DFT results

PBEsol gives the manganese impurity atom on the (111) facet of copper (Fm-3m) (Mn adsorbed at a terrace fcc site, one atom every 7.6 Å along the step direction, unreconstructed stepped (332) surface with 11.7 Å wide terraces separated by close-packed, {111}-microfaceted B steps) a magnetic moment of Mn of 4.2 μB.